Computed values

PBEsol ΔSCF on r2SCAN geometries run on rhombohedral LaAlO3 (space group R-3c), Ca on La's site next to F on O's site, charge 0, atom: Ca with 1 F at 2.51 Å, 11 O at 2.52 to 2.87 Å and 2 Al at 3.15 Å, part of the defect (remark: such values missed their lab check, which had only other elements) finished: Ca 2p core-level shift with respect to Ca_La in the -1 charge state = 0.26 eV